We ran DFT-LDA on (Ca, Hf)-codoped w-AlN with Ca on 12.5% and Hf on 12.5% of cation sites (no applied stress, one SQS realization with cell contents Al₃₆Ca₆Hf₆N₄₈) (remark: the same calculation in r2SCAN+rVV10 missed its lab check) and found that its electromechanical coupling kt² is 15.9 %.
We ran r2SCAN+rVV10 on (Mg, Ta)-codoped w-AlN with Mg on 16.7% and Ta on 8.33% of cation sites ((0001) film, +2% epitaxial strain, one Al₃₆Mg₈Ta₄N₄₈ SQS supercell) (remark: this method missed its lab check) and found that its electromechanical coupling kt² is 20.4 %.